Simulation summary

[DFT-r2SCAN] LaZr3F15 [R3m]: electron density-of-states effective mass = 22 m0, conduction band effective density of states Nc at 300 K = 2.6e+21 cm^-3, energy difference between the first and second conduction bands = 0.00 eV, effective mass of a hole (m*h) = 23 m0, hole DOS mass mdh = 15 m0, valence band effective density of states Nv at 300 K = 1.5e+21 cm^-3
[DFT-r2SCAN] Pt2CuGe [Fmmm]: cell volume per atom = 14 Å^3/atom